| crystal | symmetry | system | theory | remark | result |
|---|---|---|---|---|---|
| trigonal WHfSi$_{2}$C$_{4}$ | P3m1 | - | r2SCAN+SOC | - | electronic DOS in a window of about ±0.2 eV centered on the Fermi energy 0.293 states/eV per atom |
| CdPb3Se3Te | R3m | - | r2SCAN+SOC | - | theoretical E$_{gap}$ 1.16 eV |
| Nb3Zn2 | I4/mmm | on the lattice of Nb3Au2 | DFT-r2SCAN | - | electronic DOS in a window of about ±0.2 eV centered on the Fermi energy 0.727 states/eV per atom; directionally averaged bare plasma frequency 4.082 eV; intraband plasma energy for polarisation parallel to the basal plane 4.187 eV; c-axis Drude plasma frequency 3.864 eV; product of resistivity and electron mean free path, averaged over directions 12.25 10⁻¹⁶ Ω m²; ρλ figure of merit for basal-plane transport 11.79 10⁻¹⁶ Ω m² |
| orthorhombic Pt$_{2}$Mo | Immm | +1.6% biaxial strain in the (100) plane, other dimensions held | PET-OMat-S (machine-learned potential) | - | lowest zone-center optical phonon frequency (negative if imaginary) 91.94 1/cm |
| tetragonal Sc$_{3}$Cu$_{3}$SiSe$_{8}$ | P$\bar{4}$ | -2.4% biaxial strain in the (001) plane | r2SCAN+SOC | - | theoretical smallest direct gap 1.610 eV |
| cubic GaCo$_{4}$Y | F$\bar{4}$3m | - | DFT-HSE06 | - | atomic volume 15.1 Å^3/atom |
| MgYAlGe2 | P3m1 | - | DFT-r2SCAN | doubtful | c-axis Drude plasma frequency 1.323 eV; ρ$_{0λ}$ along c 156.6 10⁻¹⁶ Ω m² |
| cubic Zr$_{3}$MgAs | Pm$\bar{3}$m | - | DFT-HSE06 | - | bulk modulus B 94 GPa |